Calculations on a surface O atom (bonded to H and Si, and to Cu of the adsorbate; 0.1 Å above the adsorbate-free surface's top heavy atom) beside the adsorbed product of the step O-Cu(hfac)* + HCOOH → O-Cu(O2CH)* + Hhfac (earlier: Cu(hfac)2 binds at O-H and loses hfac as Hhfac) on α-cristobalite SiO2(101) with 4.9 single silanols per nm² (coverage 0.61 per nm²) with HSE06 ΔSCF on r²SCAN+rVV10 geometries (remark: its lab check passed, but had no case like this; the product may have lower forms) yield an EB(O 1s) (adsorbate-free surface E_vac = 0, calibrated to one experimental line) of 539.67 eV and a binding energy offset of the oxygen 1s photoemission peak from the substrate's own peak of 1.72 eV. With PBEsol ΔSCF on r²SCAN+rVV10 geometries, we obtain for a surface O atom (bonded to 2 Al, and to Zr of the adsorbate; 0.7 Å below the adsorbate-free surface's top heavy atom) beside reacted Zr(NMe2)4 (turned into C8H25N4Zr (with H from the slab, on O)) on amorphous Al2O3 with 7.2 OH per nm² (coverage 0.45 per nm²) (remark: its lab check passed, but had no case like this; one small patch, and a learned potential made the glass; the surface is metastable, as it has a lower form; other products may be lower) an EB(O 1s) (adsorbate-free surface E_vac = 0, calibrated to one experimental line) of 535.44 eV and a binding energy offset of the oxygen 1s photoemission peak from the substrate's own peak of -0.60 eV.